{"compound": "orthorhombic ordered LiBr0.5Cl0.5", "space_group": "Imma", "system": "I substituting for Br (site 1 of 2), 1 of 8 replaced", "method": "PBEsol", "lattice constant a [Å]": 7.497, "lattice constant b [Å]": 10.60, "lattice constant c [Å]": 7.488, "mean distance from the doped site to its 6 nearest neighbours [Å]": 2.795, "change in volume per atom [%]": 2.258}